{"formula": "aluminium antimonide", "sg": "F4̄3m, cubic", "case": "extrinsic-type stacking fault on the (111) plane, image separation of 46 Å", "xc": "HSE06 on r²SCAN geometries", "calculated decrease in band gap [eV]": 0.026, "VBM shift relative to the perfect crystal [eV]": 0.021, "conduction band offset relative to the perfect crystal (positive upward) [eV]": -0.004, "calculated band gap of the perfect crystal [eV]": 1.767}
{"formula": "indium monophosphide", "sg": "F4̄3m, cubic", "case": "coherent twin boundary with (111) as the twin plane, twinned by rotation, not reflection, boundary recurring every 34 Å", "xc": "DFT (r2SCAN)", "remark": "not checked against measurements; a shift away from the gap comes only from the repetition", "calculated decrease in band gap [eV]": -0.005, "VBM shift relative to the perfect crystal [eV]": 0.005, "conduction band offset relative to the perfect crystal (positive upward) [eV]": 0.010}
{"formula": "gallium monoarsenide", "sg": "F4̄3m, cubic", "case": "(110) antiphase boundary, after in-plane rigid-body translation from the ideal structure, 3% compressive strain normal to the plane, including work against the constant stress, fault spacing 29 Å", "xc": "TASK on r²SCAN geometries", "remark": "not checked against measurements", "calculated decrease in band gap [eV]": 0.406, "VBM shift relative to the perfect crystal [eV]": 0.303, "conduction band offset relative to the perfect crystal (positive upward) [eV]": -0.103}
{"formula": "AlN", "sg": "P63mc", "case": "extrinsic stacking fault on (0001), repeated every 52 Å", "xc": "DFT (r2SCAN)", "remark": "not checked against measurements", "calculated decrease in band gap [eV]": 0.795, "VBM shift relative to the perfect crystal [eV]": 0.121, "conduction band offset relative to the perfect crystal (positive upward) [eV]": -0.674}
{"formula": "boron nitride", "sg": "P6₃mc, hexagonal", "case": "extrinsic-type stacking fault on the (0001) plane, image separation of 53 Å", "xc": "HSE06 on r²SCAN geometries", "calculated decrease in band gap [eV]": 0.226, "VBM shift relative to the perfect crystal [eV]": 0.005, "conduction band offset relative to the perfect crystal (positive upward) [eV]": -0.221, "calculated band gap of the perfect crystal [eV]": 6.521}
{"formula": "indium mononitride", "sg": "P6₃mc, hexagonal", "case": "I1 stacking fault on (0001), image separation of 49 Å", "xc": "HSE06 on r²SCAN geometries", "calculated decrease in band gap [eV]": 0.032, "VBM shift relative to the perfect crystal [eV]": 0.017, "conduction band offset relative to the perfect crystal (positive upward) [eV]": -0.015, "calculated band gap of the perfect crystal [eV]": 0.679}
{"formula": "cadmium(II) selenide", "sg": "P6₃mc, hexagonal", "case": "(112̄0) inversion domain boundary with the IDB* structure, sheared in-plane away from the ideal structure, repeat length 30 Å", "xc": "DFT (r2SCAN)", "remark": "not checked against measurements; a shift away from the gap comes only from the repetition", "calculated decrease in band gap [eV]": -0.016, "VBM shift relative to the perfect crystal [eV]": 0.005, "conduction band offset relative to the perfect crystal (positive upward) [eV]": 0.021}
{"formula": "cadmium monosulfide", "sg": "F4̄3m, cubic", "case": "extrinsic-type stacking fault on the (111) plane, image separation of 54 Å", "xc": "DFT (r2SCAN)", "remark": "not checked against measurements; a shift away from the gap comes only from the repetition", "calculated decrease in band gap [eV]": -0.002, "VBM shift relative to the perfect crystal [eV]": 0.007, "conduction band offset relative to the perfect crystal (positive upward) [eV]": 0.009}
{"formula": "gallium mononitride", "sg": "F4̄3m, cubic", "case": "(110) antiphase boundary, sheared in-plane away from the ideal structure, repeat length 30 Å", "xc": "DFT (r2SCAN)", "remark": "not checked against measurements", "calculated decrease in band gap [eV]": 0.761, "VBM shift relative to the perfect crystal [eV]": 0.735, "conduction band offset relative to the perfect crystal (positive upward) [eV]": -0.026}
{"formula": "gallium(III) antimonide", "sg": "F4̄3m, cubic", "case": "three-layer (111) twin lamella, two interfaces together, periodic repeat of 53 Å", "xc": "DFT (r2SCAN)", "remark": "not checked against measurements; a shift away from the gap comes only from the repetition", "calculated decrease in band gap [eV]": 0.007, "VBM shift relative to the perfect crystal [eV]": 0.020, "conduction band offset relative to the perfect crystal (positive upward) [eV]": 0.013}
{"formula": "indium monoarsenide", "sg": "F4̄3m, cubic", "case": "three-layer (111) twin lamella, two interfaces together, periodic repeat of 53 Å", "xc": "DFT (r2SCAN)", "remark": "not checked against measurements; a shift away from the gap comes only from the repetition", "calculated decrease in band gap [eV]": -0.004, "VBM shift relative to the perfect crystal [eV]": 0.007, "conduction band offset relative to the perfect crystal (positive upward) [eV]": 0.012}
{"formula": "carborundum", "sg": "P6₃mc, hexagonal", "case": "stacking fault denoted (4,2) in Zhdanov's notation, lying in the (0001) plane, 4H, Zhdanov sequence towards the Si face, periodic images of the fault 45 Å apart", "xc": "HSE06 on r²SCAN geometries", "calculated decrease in band gap [eV]": 0.436, "VBM shift relative to the perfect crystal [eV]": 0.011, "conduction band offset relative to the perfect crystal (positive upward) [eV]": -0.425, "calculated band gap of the perfect crystal [eV]": 3.139}
{"formula": "beryllium monoxide", "sg": "P6₃mc, hexagonal", "case": "I2 stacking fault on (0001), biaxially stretched by 2% in the plane, recurring with a period of 48 Å", "xc": "HSE06 on r²SCAN geometries", "remark": "not checked against measurements", "calculated decrease in band gap [eV]": 0.091, "VBM shift relative to the perfect crystal [eV]": 0.030, "conduction band offset relative to the perfect crystal (positive upward) [eV]": -0.061, "calculated band gap of the perfect crystal [eV]": 9.124}
{"formula": "CdTe", "sg": "F-43m", "case": "extrinsic stacking fault on (111), repeated every 49 Å", "xc": "HSE06 on r²SCAN geometries", "remark": "a shift away from the gap comes only from the repetition", "calculated decrease in band gap [eV]": -0.005, "VBM shift relative to the perfect crystal [eV]": 0.002, "conduction band offset relative to the perfect crystal (positive upward) [eV]": 0.007}
{"formula": "ZnO", "sg": "P63mc", "case": "extrinsic stacking fault on (0001), repeated every 50 Å", "xc": "DFT (r2SCAN)", "remark": "not checked against measurements", "calculated decrease in band gap [eV]": 0.090, "VBM shift relative to the perfect crystal [eV]": 0.051, "conduction band offset relative to the perfect crystal (positive upward) [eV]": -0.038}
{"formula": "zinc monosulfide", "sg": "F4̄3m, cubic", "case": "shifted (110) APB, sheared in-plane away from the ideal structure, repeat length 31 Å", "xc": "TASK on r²SCAN geometries", "remark": "not checked against measurements; a shift away from the gap comes only from the repetition", "calculated decrease in band gap [eV]": 0.076, "VBM shift relative to the perfect crystal [eV]": 0.103, "conduction band offset relative to the perfect crystal (positive upward) [eV]": 0.027}
{"formula": "germanium", "sg": "Fd3̄m, cubic", "case": "(111) intrinsic stacking fault, image separation of 46 Å", "xc": "DFT (r2SCAN)", "remark": "not checked against measurements", "calculated decrease in band gap [eV]": 0.058, "VBM shift relative to the perfect crystal [eV]": 0.043, "conduction band offset relative to the perfect crystal (positive upward) [eV]": -0.015}
{"formula": "gallium monophosphide", "sg": "F4̄3m, cubic", "case": "(110) antiphase boundary, after in-plane rigid-body translation from the ideal structure, 3% compressive strain normal to the plane, including work against the constant stress, fault spacing 28 Å", "xc": "DFT (r2SCAN)", "remark": "not checked against measurements", "calculated decrease in band gap [eV]": 0.443, "VBM shift relative to the perfect crystal [eV]": 0.338, "conduction band offset relative to the perfect crystal (positive upward) [eV]": -0.105}
{"formula": "indium monoantimonide", "sg": "F4̄3m, cubic", "case": "(111) intrinsic stacking fault, compressed by 3% perpendicular to the plane, with the work term for that constant stress included, periodic images 51 Å apart", "xc": "HSE06 on r²SCAN geometries", "remark": "not checked against measurements; the cell has little or no gap; a shift away from the gap comes only from the repetition", "calculated decrease in band gap [eV]": -0.011, "VBM shift relative to the perfect crystal [eV]": -0.004, "conduction band offset relative to the perfect crystal (positive upward) [eV]": 0.007}
{"formula": "beryllium telluride", "sg": "F4̄3m, cubic", "case": "(110) antiphase boundary, image separation of 30 Å", "xc": "DFT (r2SCAN)", "remark": "not checked against measurements", "calculated decrease in band gap [eV]": 2.302, "VBM shift relative to the perfect crystal [eV]": 1.157, "conduction band offset relative to the perfect crystal (positive upward) [eV]": -1.145}
{"formula": "carbon", "sg": "Fd3̄m, cubic", "case": "(111) intrinsic stacking fault, biaxially stretched by 2% in the plane, recurring with a period of 47 Å", "xc": "TASK on r²SCAN geometries", "remark": "not checked against measurements; a shift away from the gap comes only from the repetition", "calculated decrease in band gap [eV]": 0.013, "VBM shift relative to the perfect crystal [eV]": 0.043, "conduction band offset relative to the perfect crystal (positive upward) [eV]": 0.030}
{"formula": "lead monoselenide", "sg": "Fm3̄m, cubic", "case": "coherent twin on (111) whose composition plane is an anion layer, image separation of 28 Å", "xc": "HSE06 on r²SCAN geometries", "remark": "not checked against measurements", "calculated decrease in band gap [eV]": 0.082, "VBM shift relative to the perfect crystal [eV]": 0.039, "conduction band offset relative to the perfect crystal (positive upward) [eV]": -0.043, "calculated band gap of the perfect crystal [eV]": 0.786}
{"formula": "boron monophosphide", "sg": "F4̄3m, cubic", "case": "(110) antiphase boundary, image separation of 30 Å", "xc": "DFT (r2SCAN)", "remark": "not checked against measurements", "calculated decrease in band gap [eV]": 0.165, "VBM shift relative to the perfect crystal [eV]": 0.030, "conduction band offset relative to the perfect crystal (positive upward) [eV]": -0.135}
{"formula": "lead monosulfide", "sg": "Fm3̄m, cubic", "case": "coherent twin on (111) whose composition plane is an anion layer, image separation of 31 Å", "xc": "TASK on r²SCAN geometries", "remark": "not checked against measurements", "calculated decrease in band gap [eV]": 0.066, "VBM shift relative to the perfect crystal [eV]": 0.030, "conduction band offset relative to the perfect crystal (positive upward) [eV]": -0.035}